At the HSE06 on r2SCAN geometries level, an O atom (bonded to 1 In and 3 Zn; 3.65 Å from the defect) at interstitial H (charge +1; as a hydroxyl; nearest metals Ga at 2.5 Å, Zn at 2.7 Å, Zn at 2.7 Å, In at 2.8 Å and Zn at 2.8 Å) in amorphous InGaZnO4 quenched at 3 K/ps (remark: such values missed their lab check; a learned potential made the glass) shows an electric quadrupole coupling constant C_Q of the O-17 nucleus of -1.85 MHz.